Calculations on the Al<sub>Ge</sub> defect (site 4 of 5) in Ge<sub>5</sub>Si<sub>2</sub>C in Pm (2.5% Al) with r2SCAN yield a lattice constant a of 6.533 Å, a lattice constant b of 3.781 Å, a lattice constant c of 6.599 Å, a mean distance from the doped site to its 4 nearest neighbours of 2.402 Å and a change in volume per atom of 0.131 %.